Calculations on O-vacancy defect near the interface of an amorphous Al2O3 film on amorphous InGaZnO4 (site with 2 Ga and 2 Zn neighbors in amorphous InGaZnO4, 5.1 Å away from interface 1) with HSE06 (remark: one site in one model; a metastable level; the glass itself may hold the carrier; this method missed its lab check) yield a Fermi level above the amorphous InGaZnO4 VBM at which charge states +1 and 0 have equal formation energy of 2.46 eV, an energy from the +1/0 transition level up to the amorphous InGaZnO4 CBM of 0.16 eV, a Fermi level above the amorphous Al2O3 VBM at which charge states +1 and 0 have equal formation energy of 2.02 eV and an energy from the +1/0 transition level up to the amorphous Al2O3 CBM of 3.42 eV.
With rev-vdW-DF2//r²SCAN+rVV10, we obtain for HfCp(NMe2)3 adsorbed on amorphous SiO2 with 2.1 OSiMe3 and 2.1 OH per nm² (molecular adsorption, coverage 0.69 nm⁻²) (remark: not checked against measurements; one small patch, and a learned potential made the glass; the surface is metastable, as it has a lower form) an adsorption energy, defined as E(adsorbate/surface) − E(surface) − E(free adsorbate) of -0.73 eV.
Calculations on the gas-phase reaction Zr(tBu)(NMe2)3 → Zr(NMe2)3 + tBu with CCSD(T)//PBE0-D3(BJ) (remark: not checked against measurements) yield a BDE_298 of 265.3 kJ mol⁻¹.
With rev-vdW-DF2, we obtain for COOH adsorbed on Si-terminated IrSi(011) (axes b < a < c) a nearest surface Si distance from adsorbate O of 1.80 angstrom, a nearest surface Ir distance from adsorbate C of 1.98 angstrom, a nearest surface Si distance from adsorbate C of 2.36 angstrom, a max. O-C bond length (adsorbate) of 1.32 angstrom and an internal O-H bond length of the adsorbate of 0.98 angstrom.